Calculations on TiSiP (space group P4/nmm, no. 129) (+1% uniaxial strain along [110]) with PET-MAD-S 1.6 (machine-learned potential) yield an atomic volume of 14.8 Å³/atom.

Calculations on MoRh (space group P4/mmm) (-0.8% biaxial strain in the (001) plane) with PBEsol+SOC yield an electronic density of states near the Fermi level (within about 0.2 eV) of 0.547 states/eV per atom and a mean magnitude of the group velocity on the Fermi surface of 7.035 10⁵ m/s.

Calculations on Sc3SbSe2Te4 (space group Pm, no. 6) with HSE06+D3 (remark: doubtful) yield a k (589 nm) of 0.140.

Calculations on Hg3Zn4Te7 (space group R3m) (-1.5% biaxial strain in the (0001) plane) with PBEsol yield a ΔE vs. the undeformed cell of 3.853 meV atom⁻¹ and a mean in-plane stress (negative in compression) of -1.305 GPa.